Relaxed structures from a DFT study of Ge on Al's site at the Sb core of the 90° Shockley partial in AlSb (F-43m)

They can include metastable forms and reference structures, such as a clean host or a free molecule. Learned potentials proposed many of the starting structures, and made any amorphous part.

The defect in the dipole's cell (Al287GeSb288, charge -1), relaxed in r2SCAN:
576
Lattice="21.3824 -21.4636 0.0156 23.9224 21.4636 -0.0279 0 0 17.4789" pbc="T T T"
Sb 22.247 -18.336 0.014
Al 24.746 -17.431 0.018
Sb 24.634 -14.754 0.013
Sb 17.071 -14.74 0.012
Al 19.601 -13.847 0.015
Al 27.122 -13.813 0.007
Sb 11.951 -11.192 0.019
Sb 19.562 -11.168 0.013
Sb 27.089 -11.15 0.007
Al 22.09 -10.277 0.011
Sb 22.123 -7.601 0.015
Sb 29.616 -7.612 0.007
Al 9.37 -6.671 0.018
Al 17.089 -6.695 0.005
Al 24.647 -6.699 0.011
Al 32.124 -6.746 0.024
Sb 32.155 -4.08 0.018
Sb 9.276 -3.991 0.021
Sb 17.219 -4.018 0.002
Sb 24.766 -4.025 0.017
Al 4.176 -3.12 0.014
Al 19.787 -3.13 0.009
Al 27.288 -3.109 0.001
Sb 20.156 -0.469 0.005
Sb 27.64 -0.449 -0.003
Al 1.244 0.457 0.032
Al 22.682 0.456 -0.003
Sb 23.024 3.122 0.007
Sb 30.642 3.065 -0.003
Sb 38.596 3.102 0.023
Sb 15.633 3.262 -0.002
Al 25.563 4.031 0.006
Al 41.117 4.047 -0.007
Al 18.126 4.078 0.008
Sb 33.322 6.597 0.011
Sb 18.201 6.733 0.009
Sb 25.685 6.709 0.006
Al 20.702 7.615 0.003
Al 28.222 7.598 0.011
Al 35.857 7.556 -0.006
Sb 20.725 10.282 0.003
Sb 28.263 10.28 0.003
Al 15.716 11.126 0.02
Al 23.229 11.185 -0.004
Al 30.798 11.169 0.01
Sb 23.189 13.861 -0.011
Sb 30.771 13.856 -0.005
Al 18.182 14.677 -0.015
Al 25.699 14.759 -0.011
Sb 25.585 17.435 -0.021
Al 20.55 18.311 -0.018
Sb 3.792 -0.452 0.098
Al 8.66 0.433 0.066
Al 33.256 3.869 0.058
Sb 15.69 13.785 0.053
Al 34.679 -3.329 0.156
Al 15.092 0.673 0.325
Sb 35.178 -0.715 0.646
Al 12.729 0.664 1.408
Sb 37.828 -0.658 1.932
Sb 13.319 -3.894 2.023
Al 13.259 -6.6 2.119
Sb 31.254 -0.485 2.12
Sb 11.937 3.174 2.062
Al 7.066 4.08 2.144
Al 9.474 7.638 2.124
Sb 18.492 -18.32 2.195
Al 21.004 -17.417 2.201
Sb 20.873 -14.744 2.197
Sb 28.364 -14.721 2.174
Al 15.748 -13.89 2.197
Al 23.387 -13.852 2.196
Sb 15.745 -11.187 2.191
Sb 23.343 -11.178 2.194
Sb 30.826 -11.174 2.171
Al 33.346 -10.354 2.184
Al 18.287 -10.281 2.2
Al 25.852 -10.272 2.196
Al 10.691 -10.241 2.207
Sb 33.331 -7.708 2.187
Sb 18.327 -7.592 2.207
Sb 25.878 -7.601 2.195
Sb 10.706 -7.525 2.199
Al 20.872 -6.705 2.201
Al 28.391 -6.712 2.189
Sb 5.495 -3.996 2.207
Sb 21 -4.025 2.211
Sb 28.483 -4.038 2.187
Al 38.251 -3.293 2.171
Al 30.996 -3.164 2.206
Al 15.965 -3.069 2.167
Al 23.543 -3.115 2.199
Al 8.021 -3.041 2.245
Sb 23.859 -0.445 2.205
Al 19.038 0.439 2.227
Al 26.405 0.471 2.165
Al 42.82 0.479 2.166
Sb 4.607 3.117 2.185
Sb 19.294 3.112 2.194
Sb 26.817 3.132 2.193
Al 37.171 3.895 2.189
Al 21.803 4.024 2.197
Al 29.401 3.998 2.189
Al 14.382 4.151 2.154
Sb 37.125 6.613 2.177
Sb 21.924 6.7 2.19
Sb 29.496 6.688 2.192
Sb 14.448 6.794 2.187
Al 32.058 7.54 2.208
Al 16.963 7.605 2.192
Al 24.438 7.611 2.19
Sb 16.973 10.261 2.199
Sb 24.481 10.291 2.185
Sb 32.091 10.255 2.189
Al 19.469 11.158 2.188
Al 27.002 11.193 2.185
Sb 19.431 13.827 2.182
Sb 26.979 13.875 2.178
Al 21.922 14.737 2.177
Al 29.505 14.784 2.182
Sb 21.807 17.411 2.165
Al 24.294 18.327 2.164
Sb 23.951 21 2.179
Al 35.827 -6.859 2.28
Sb 16.543 -0.45 2.262
Al 5.109 0.462 2.258
Sb 34.524 3.014 2.291
Sb 35.788 -4.205 2.382
Sb 7.709 -0.367 2.417
Al 33.721 0.444 2.579
Sb 12.77 -0.405 3.94
Al 38.911 0.453 4.214
Sb 14.503 -7.521 4.342
Al 12.164 -3.002 4.268
Sb 41.499 -0.461 4.271
Al 30.089 0.446 4.295
Sb 15.548 3.112 4.32
Sb 38.561 3.112 4.349
Al 41.103 4.029 4.341
Al 10.736 4.121 4.272
Sb 10.719 6.777 4.298
Al 20.547 18.334 4.337
Sb 22.257 -18.333 4.385
Al 24.757 -17.43 4.388
Sb 17.065 -14.756 4.375
Sb 24.629 -14.76 4.381
Al 19.596 -13.859 4.379
Al 27.128 -13.862 4.375
Sb 11.956 -11.187 4.386
Sb 19.563 -11.18 4.378
Sb 27.075 -11.197 4.376
Al 22.09 -10.286 4.379
Al 29.579 -10.323 4.363
Al 14.483 -10.232 4.366
Sb 29.569 -7.671 4.373
Sb 22.128 -7.609 4.379
Al 32.089 -6.89 4.375
Al 17.067 -6.659 4.39
Al 24.648 -6.701 4.378
Al 9.452 -6.546 4.389
Sb 32.075 -4.257 4.365
Sb 39.481 -4.099 4.383
Sb 17.162 -3.971 4.403
Sb 24.77 -4.027 4.378
Sb 9.482 -3.813 4.395
Al 4.15 -3.133 4.381
Al 19.753 -3.11 4.395
Al 27.292 -3.124 4.372
Sb 3.784 -0.462 4.382
Sb 27.573 -0.452 4.364
Al 15.27 0.425 4.42
Al 1.26 0.463 4.366
Al 22.678 0.458 4.422
Sb 23.032 3.125 4.383
Sb 30.652 3.088 4.4
Sb 8.241 3.258 4.362
Al 18.053 4.001 4.37
Al 25.57 4.039 4.376
Sb 33.317 6.631 4.426
Sb 18.169 6.674 4.373
Sb 25.698 6.72 4.373
Al 13.213 7.644 4.369
Al 20.674 7.579 4.374
Al 28.235 7.617 4.371
Al 35.864 7.563 4.37
Sb 13.205 10.291 4.375
Sb 20.711 10.252 4.368
Sb 28.288 10.307 4.366
Al 15.726 11.104 4.391
Al 23.215 11.167 4.37
Al 30.827 11.218 4.365
Sb 15.712 13.752 4.421
Sb 23.179 13.844 4.362
Sb 30.839 13.925 4.359
Al 18.183 14.694 4.373
Al 25.687 14.746 4.361
Sb 25.566 17.421 4.351
Sb 20.128 -0.448 4.474
Al 33.277 3.921 4.479
Al 34.501 -3.313 4.561
Al 8.825 0.668 4.702
Sb 33.992 -0.69 5.064
Al 11.184 0.655 5.788
Sb 31.369 -0.664 6.35
Sb 37.92 -0.513 6.444
Sb 11.909 3.169 6.44
Sb 15.768 -11.153 6.547
Sb 30.828 -11.179 6.547
Al 13.256 -6.599 6.549
Sb 13.31 -3.891 6.543
Al 30.957 -3.295 6.545
Al 38.218 -3.194 6.546
Al 42.766 0.459 6.474
Al 14.402 4.041 6.517
Sb 14.431 6.709 6.538
Al 9.48 7.626 6.5
Sb 19.44 13.801 6.544
Sb 26.967 13.855 6.545
Al 21.921 14.746 6.542
Al 29.492 14.753 6.541
Sb 21.805 17.425 6.526
Al 24.295 18.339 6.532
Sb 23.95 21.015 6.514
Sb 18.46 -18.334 6.558
Al 20.982 -17.433 6.567
Sb 20.859 -14.757 6.568
Sb 28.362 -14.716 6.577
Al 23.376 -13.865 6.568
Al 15.794 -13.842 6.561
Sb 23.332 -11.189 6.567
Al 18.308 -10.269 6.562
Al 25.841 -10.288 6.559
Al 33.338 -10.328 6.577
Al 10.693 -10.237 6.571
Sb 33.328 -7.679 6.586
Sb 18.347 -7.589 6.558
Sb 25.861 -7.619 6.565
Sb 10.705 -7.525 6.571
Al 35.838 -6.859 6.613
Al 28.375 -6.752 6.563
Al 20.889 -6.703 6.565
Sb 28.44 -4.088 6.566
Sb 5.469 -4.033 6.557
Sb 21.022 -4.028 6.563
Al 7.981 -3.066 6.561
Al 23.567 -3.118 6.569
Al 15.923 -3.036 6.611
Sb 23.925 -0.453 6.584
Al 18.822 0.45 6.644
Al 4.896 0.451 6.607
Al 26.45 0.479 6.572
Sb 4.601 3.127 6.562
Sb 19.265 3.107 6.565
Sb 26.812 3.143 6.566
Al 21.789 4.013 6.563
Al 29.376 4.028 6.561
Al 37.271 4.013 6.568
Al 7.07 4.088 6.575
Sb 21.917 6.693 6.561
Sb 29.488 6.712 6.562
Sb 37.189 6.7 6.55
Al 16.942 7.567 6.557
Al 24.435 7.599 6.559
Al 32.037 7.598 6.58
Sb 16.969 10.226 6.568
Sb 24.477 10.279 6.555
Sb 32.081 10.295 6.559
Al 19.466 11.135 6.552
Al 27 11.175 6.553
Sb 35.806 -4.209 6.665
Sb 7.381 -0.446 6.659
Sb 34.733 3.085 6.66
Sb 16.211 -0.364 6.783
Al 35.478 0.493 6.912
Sb 11.15 -0.431 8.301
Al 11.793 -3.03 8.63
Al 39.125 0.432 8.608
Al 10.747 4.106 8.637
Al 27.121 -13.814 8.748
Sb 27.088 -11.151 8.748
Al 14.496 -10.261 8.738
Al 29.6 -10.278 8.732
Sb 14.539 -7.568 8.711
Sb 29.617 -7.613 8.749
Al 17.095 -6.69 8.747
Sb 39.48 -4.127 8.705
Sb 17.226 -4.014 8.744
Sb 41.643 -0.469 8.696
Sb 27.763 -0.45 8.689
Al 30.36 0.451 8.68
Sb 8.304 3.122 8.728
Sb 30.691 3.114 8.717
Sb 38.58 3.081 8.74
Sb 15.631 3.263 8.739
Al 41.103 4.034 8.728
Sb 18.2 6.736 8.749
Sb 25.688 6.71 8.749
Sb 10.71 6.76 8.684
Al 13.215 7.609 8.723
Al 20.7 7.618 8.745
Al 35.868 7.579 8.736
Sb 13.206 10.261 8.736
Sb 20.723 10.286 8.745
Sb 28.264 10.278 8.745
Al 23.227 11.188 8.738
Sb 23.187 13.864 8.73
Sb 30.771 13.857 8.737
Al 18.183 14.674 8.72
Al 25.697 14.761 8.73
Sb 25.582 17.437 8.719
Al 20.548 18.315 8.713
Sb 22.245 -18.338 8.754
Al 24.744 -17.432 8.758
Sb 24.633 -14.755 8.753
Sb 17.068 -14.748 8.75
Al 19.597 -13.85 8.755
Sb 11.957 -11.174 8.76
Sb 19.563 -11.169 8.753
Al 22.091 -10.277 8.754
Sb 22.129 -7.598 8.757
Al 32.13 -6.754 8.768
Al 9.37 -6.67 8.759
Al 24.655 -6.696 8.756
Sb 32.18 -4.083 8.768
Sb 9.276 -3.991 8.762
Sb 24.786 -4.017 8.758
Al 4.174 -3.121 8.754
Al 19.794 -3.126 8.754
Al 27.318 -3.111 8.757
Sb 3.784 -0.454 8.835
Sb 20.171 -0.465 8.754
Al 8.661 0.432 8.807
Al 1.233 0.454 8.765
Al 22.705 0.455 8.756
Sb 23.027 3.123 8.751
Al 25.567 4.032 8.755
Al 33.292 3.963 8.788
Al 18.124 4.081 8.751
Sb 33.322 6.662 8.753
Al 28.226 7.594 8.755
Al 15.722 11.095 8.75
Al 30.798 11.17 8.754
Sb 15.705 13.745 8.77
Al 34.705 -3.303 8.896
Al 15.089 0.675 9.067
Sb 35.203 -0.683 9.312
Al 12.726 0.665 10.15
Sb 37.854 -0.672 10.684
Sb 13.32 -3.893 10.764
Sb 11.936 3.174 10.803
Sb 18.485 -18.324 10.93
Al 20.998 -17.419 10.939
Sb 20.872 -14.745 10.937
Sb 28.363 -14.72 10.916
Al 15.75 -13.891 10.936
Al 23.386 -13.85 10.936
Sb 15.749 -11.187 10.93
Sb 23.347 -11.175 10.935
Sb 30.822 -11.171 10.916
Al 18.29 -10.279 10.94
Al 25.856 -10.266 10.937
Al 33.336 -10.339 10.934
Sb 33.321 -7.691 10.948
Sb 18.334 -7.589 10.948
Sb 25.889 -7.595 10.938
Sb 10.706 -7.524 10.941
Al 20.879 -6.7 10.943
Al 28.403 -6.7 10.935
Al 13.26 -6.599 10.86
Sb 5.492 -3.996 10.947
Sb 28.509 -4.027 10.943
Al 38.248 -3.311 10.906
Al 15.966 -3.068 10.906
Al 23.567 -3.11 10.945
Sb 23.94 -0.445 10.937
Al 26.521 0.453 10.912
Al 42.8 0.473 10.896
Sb 4.606 3.118 10.925
Sb 19.294 3.117 10.935
Sb 26.84 3.124 10.927
Al 37.164 3.888 10.915
Al 21.803 4.027 10.938
Al 29.421 3.983 10.943
Al 7.065 4.082 10.885
Al 14.381 4.152 10.895
Sb 37.131 6.61 10.912
Sb 21.924 6.703 10.931
Sb 29.506 6.677 10.932
Sb 14.448 6.794 10.929
Al 9.472 7.641 10.867
Al 16.962 7.606 10.935
Al 24.439 7.612 10.932
Sb 16.972 10.261 10.944
Sb 24.481 10.292 10.925
Sb 32.091 10.261 10.939
Al 19.466 11.165 10.929
Al 27.002 11.192 10.926
Sb 19.425 13.834 10.925
Sb 26.978 13.875 10.919
Al 21.918 14.743 10.916
Al 29.503 14.783 10.924
Sb 21.799 17.416 10.904
Al 24.287 18.329 10.902
Sb 23.937 21.002 10.911
Al 10.693 -10.239 10.952
Al 35.841 -6.918 10.989
Sb 21.018 -4.02 10.952
Al 31.029 -3.153 10.962
Al 8.018 -3.041 10.985
Sb 31.315 -0.479 10.961
Sb 16.543 -0.449 11
Al 19.037 0.442 10.966
Al 5.104 0.461 10.995
Sb 34.518 3.048 10.996
Al 32.062 7.549 10.965
Sb 35.818 -4.293 11.062
Sb 7.705 -0.367 11.156
Al 33.783 0.458 11.227
Sb 12.768 -0.406 12.68
Al 12.162 -3.003 13.008
Sb 41.522 -0.452 13.035
Al 38.921 0.429 12.951
Al 10.735 4.124 13.012
Sb 10.719 6.78 13.038
Sb 22.256 -18.33 13.123
Al 24.757 -17.425 13.127
Sb 17.063 -14.765 13.115
Sb 24.635 -14.752 13.121
Al 19.593 -13.862 13.119
Al 27.134 -13.846 13.116
Sb 11.958 -11.197 13.128
Sb 19.565 -11.181 13.118
Sb 27.09 -11.176 13.118
Al 22.093 -10.284 13.119
Al 29.593 -10.285 13.106
Al 14.483 -10.236 13.105
Sb 22.136 -7.607 13.12
Sb 29.604 -7.625 13.12
Sb 14.503 -7.524 13.082
Al 32.113 -6.771 13.13
Al 17.068 -6.66 13.128
Al 24.657 -6.694 13.122
Al 9.451 -6.546 13.13
Sb 39.474 -4.083 13.134
Sb 17.165 -3.971 13.139
Sb 24.793 -4.021 13.122
Sb 9.48 -3.813 13.135
Al 4.145 -3.132 13.12
Al 19.756 -3.109 13.129
Al 27.32 -3.11 13.138
Sb 35.205 -0.687 13.125
Sb 3.778 -0.46 13.118
Sb 27.676 -0.45 13.131
Al 1.253 0.465 13.099
Al 22.701 0.454 13.138
Sb 15.549 3.112 13.058
Sb 23.04 3.123 13.117
Sb 38.553 3.09 13.076
Sb 8.241 3.259 13.101
Al 18.052 4.005 13.111
Al 25.582 4.029 13.113
Al 41.093 4.017 13.078
Sb 18.167 6.68 13.118
Sb 25.702 6.713 13.109
Al 35.869 7.549 13.11
Al 13.213 7.65 13.109
Al 20.673 7.583 13.113
Al 28.24 7.61 13.109
Sb 13.206 10.297 13.115
Sb 20.709 10.256 13.108
Sb 28.289 10.302 13.105
Al 15.728 11.111 13.138
Al 23.212 11.17 13.109
Al 30.827 11.216 13.112
Sb 23.175 13.847 13.101
Sb 30.838 13.924 13.102
Al 18.177 14.708 13.118
Al 25.684 14.748 13.1
Sb 25.562 17.422 13.089
Al 20.545 18.343 13.081
Sb 32.126 -4.119 13.163
Al 34.61 -3.268 13.209
Sb 20.143 -0.448 13.2
Al 15.267 0.425 13.158
Sb 30.655 3.067 13.153
Al 33.265 3.889 13.203
Sb 33.327 6.611 13.176
Sb 15.71 13.757 13.167
Al 30.244 0.387 13.262
Al 8.824 0.669 13.44
Al 11.183 0.656 14.526
Al 42.793 0.465 15.222
Sb 11.91 3.17 15.178
Al 9.482 7.635 15.238
Sb 18.461 -18.331 15.299
Al 20.983 -17.429 15.306
Sb 20.864 -14.752 15.307
Sb 28.365 -14.71 15.315
Al 15.785 -13.859 15.299
Al 23.381 -13.857 15.307
Sb 15.762 -11.166 15.286
Sb 23.342 -11.179 15.306
Sb 30.833 -11.169 15.285
Al 18.302 -10.276 15.3
Al 25.852 -10.268 15.298
Al 33.339 -10.306 15.311
Al 10.692 -10.245 15.31
Sb 33.332 -7.655 15.32
Sb 18.343 -7.595 15.296
Sb 25.885 -7.597 15.306
Sb 10.705 -7.531 15.31
Al 20.885 -6.706 15.301
Al 28.399 -6.699 15.305
Al 13.254 -6.602 15.287
Sb 5.467 -4.031 15.295
Sb 21.018 -4.032 15.298
Sb 28.511 -4.034 15.319
Sb 13.309 -3.893 15.281
Al 38.217 -3.168 15.305
Al 7.98 -3.065 15.299
Al 23.562 -3.12 15.302
Al 15.922 -3.038 15.346
Al 30.995 -3.044 15.322
Sb 23.915 -0.456 15.31
Sb 31.681 -0.49 15.309
Sb 38.012 -0.459 15.271
Al 4.894 0.453 15.344
Al 26.441 0.466 15.296
Sb 4.602 3.13 15.3
Sb 19.267 3.106 15.3
Sb 26.817 3.134 15.305
Al 14.403 4.04 15.255
Al 21.791 4.01 15.296
Al 29.385 4.026 15.31
Al 37.28 3.966 15.306
Al 7.07 4.092 15.313
Sb 14.434 6.709 15.274
Sb 21.918 6.691 15.296
Sb 29.487 6.709 15.303
Sb 37.179 6.664 15.293
Al 16.94 7.577 15.302
Al 24.437 7.597 15.293
Al 32.041 7.576 15.326
Sb 16.965 10.239 15.319
Sb 24.477 10.277 15.29
Sb 32.084 10.279 15.302
Al 19.464 11.139 15.293
Al 26.999 11.174 15.289
Sb 19.436 13.806 15.286
Sb 26.966 13.854 15.281
Al 21.919 14.747 15.284
Al 29.49 14.756 15.28
Sb 21.803 17.426 15.268
Al 24.294 18.339 15.274
Sb 23.968 21.018 15.261
Al 35.84 -6.828 15.357
Sb 35.803 -4.177 15.392
Sb 7.379 -0.445 15.397
Al 18.824 0.448 15.369
Sb 34.739 3.011 15.394
Sb 16.212 -0.366 15.516
Ge 35.42 0.346 15.562
Sb 11.149 -0.431 17.039
Al 30.209 0.39 17.307
Sb 14.534 -7.576 17.449
Al 11.793 -3.031 17.368
Sb 41.681 -0.469 17.448
Al 39.189 0.474 17.429
Al 10.748 4.108 17.375
Sb 10.712 6.762 17.42
Al 14.489 -10.272 17.475
Al 29.6 -10.276 17.47
Sb 39.477 -4.124 17.453
Sb 8.305 3.123 17.466
Al 13.218 7.61 17.456
Sb 13.21 10.262 17.462
